Simulation summary

Substitutional N on the As site at the As-core 30° Shockley partial in cubic GaAs (gallium arsenide) in F-43m, no. 216 (Burgers vector 1/6⟨112⟩, line along ⟨110⟩, glide plane (111), core structure: glide set, with its core atoms paired along the line, one defect per 16.0 Å of line) was studied in r²SCAN (remark: this method missed its lab check in Si), where its Eb to the dislocation (q = 0, Eb > 0 attractive) equals 0.63 eV.